According to r²SCAN+rVV10, Bi2Sn2Sr (No. 166) has a bulk modulus B0 of 38 GPa.
At the r²SCAN level, Al2C (R-3m) shows a bulk modulus B0 of 130 GPa.
At the r²SCAN level, Sn2ZrO6 (No. 60) shows a bulk modulus B0 of 189 GPa.
At the r²SCAN+U level, NiTeO3 (No. 62) shows a bulk modulus B0 of 114 GPa.
According to r²SCAN+U, Ag2TiO3 (P63) has a bulk modulus B0 of 122 GPa.
According to r²SCAN, GaZnLu2GeAsO2 (No. 160) has a bulk modulus B0 of 97 GPa.
At the r²SCAN+U level, CrIr2V3O12 (Imma) shows a bulk modulus B0 of 105 GPa.
At the r²SCAN+U level, Mo2O5 (No. 59) shows a bulk modulus B0 of 111 GPa.
According to r²SCAN, Bi2Pd2ScLa (No. 160) has a bulk modulus B0 of 83 GPa.
According to r²SCAN+rVV10, LiVO3 (R3c) has a bulk modulus B0 of 113 GPa.
According to r²SCAN, Pb2Ag3Ge3As6 (No. 217) has a bulk modulus B0 of 59 GPa.
At the r²SCAN level, Pd2Cr (No. 71) shows a bulk modulus B0 of 158 GPa.
At the r²SCAN+rVV10 level, NdSi3O (P-3m1) shows a bulk modulus B0 of 103 GPa.
At the r²SCAN level, Zn3As2Se6 (No. 217) shows a bulk modulus B0 of 30 GPa.
At the r²SCAN+rVV10 level, Ge3Ir2S3 (No. 148) shows a bulk modulus B0 of 133 GPa.
At the r²SCAN level, Ti9Ge2N8 (No. 164) shows a bulk modulus B0 of 240 GPa.
According to r²SCAN+rVV10, Tc2YSi2 (No. 139) has a bulk modulus B0 of 154 GPa.
At the r²SCAN+D4 level, AlBiYTe3 (No. 164) shows a bulk modulus B0 of 23 GPa.
At the r²SCAN+rVV10 level, Ag3NaSi2O6 (No. 29) shows a bulk modulus B0 of 93 GPa.
At the r²SCAN level, ZnAl2SnP4 (I-4) shows a bulk modulus B0 of 82 GPa.
According to r²SCAN, BiInO3 (R3c) has a bulk modulus B0 of 88 GPa.
According to r²SCAN, SnMgAsP (No. 160) has a bulk modulus B0 of 73 GPa.
According to r²SCAN+rVV10, Be4MgSe5 (No. 82) has a bulk modulus B0 of 74 GPa.
At the r²SCAN level, CdTe2 (No. 205) shows a bulk modulus B0 of 43 GPa.
According to r²SCAN, HfC2N4 (No. 60) has a bulk modulus B0 of 57 GPa.
At the r²SCAN+U level, BeCuO2 (No. 131) shows a bulk modulus B0 of 194 GPa.
At the r²SCAN level, V8C7 (No. 225) shows a bulk modulus B0 of 282 GPa.
At the r²SCAN level, Al7O23P5 (No. 1) shows a bulk modulus B0 of 44 GPa.
According to r²SCAN+rVV10, Li5Nb5Rh5Tl2In3 (C2) has a bulk modulus B0 of 152 GPa.
According to r²SCAN, IrAlGe (F-43m) has a bulk modulus B0 of 164 GPa.
At the r²SCAN+U level, KCuIn2O4 (P-3m1) shows a bulk modulus B0 of 114 GPa.
At the r²SCAN level, Mn16Ge3SbTe8 (No. 8) shows a bulk modulus B0 of 18 GPa.